r²SCAN+D3(BJ) predicts that ZnIn2SiO6 (I4/m, #87) has a mean electron effective mass of 0.27 m_e.
PBE predicts that RbGaF4 (I-4m2) has a mean electron effective mass of 0.67 m_e.